Computed values

PBE gives orthorhombic PdSn4 (Ccce) (-0.75% biaxial strain in the (100) plane) a largest Pd–ligand distance in the first coordination shell of 2.841 Å and a strain along the (100) plane normal of 0.596 %.
PBEsol gives Fe3CoPdNi (Amm2) (+1.5% uniaxial strain along [001]) a largest Pd–ligand distance in the first coordination shell of 2.605 Å and an average strain perpendicular to the loading direction of -0.580 %.
PBE predicts that orthorhombic Ag2PdO2 (Immm) (+3.6% biaxial strain in the (001) plane) has a largest Pd–ligand distance in the first coordination shell of 2.075 Å and a strain along the (001) plane normal of -4.337 %.
PBEsol predicts that monoclinic Fe9CoPtPd (Pm) (+1.6% uniaxial strain along [001]) has a largest Pd–ligand distance in the first coordination shell of 3.213 Å and an average strain perpendicular to the loading direction of -0.567 %.